formula	symmetry	functional	remark	highest-frequency Γ mode without LO–TO splitting [cm-1]
ScAuS2	R-3m	PET-MAD-S 1.6 (machine-learned potential)	without LO-TO splitting	418